DFT results

We ran PBEsol on Sm-doped m-ZrO2 (P21/c), 6.25 cat% Sm, with 1.56% compensating O vacancies (fully relaxed Zr30Sm2O63 supercell, one special quasi-random structure) (remark: not checked against measurements) and found that its relative energy with respect to the ferroelectric Pca2_1 phase is -38.4 meV per formula unit.

When the dissociative attachment of a free electron to MoH2Cl (gas phase, products MoHCl⁻ and H) is calculated with B2GP-PLYP-D3(BJ)//ωB97X-D3(BJ) (remark: not checked against measurements), the thermodynamic threshold energy at 0 K is 0.66 eV.